{"formula": "ordered NaAl0.5Ga0.5PH", "sg": "Cm", "xc": "PBEsol+D3", "remark": "doubtful: it includes the strain energy of another functional's geometry", "energy relative to the composition-weighted average of NaAlPH and NaGaPH in their P63mc forms [meV/atom]": 1.607}